Compound; System; Theory; Si-N Wiberg bond order (bond to the leaving group); Intrinsic atomic orbital charge on the central Si [e]; Intrinsic atomic orbital charge on the leaving N [e]; Si-O Wiberg bond order (forming bond)
first transition state in the aqueous cleavage of the Si-N bond of Si(CH2SiH3)(OH)2-NHSiH3 (a cluster model of SiCN) by acid hydrolysis with H3O⁺; "3 further explicit waters, etchant at 1 mol/L, associative path; at this point: Si-O forms"; ωB97M-V/SMD//B3LYP-D4; 0.51; 1.77; -0.93; 0.19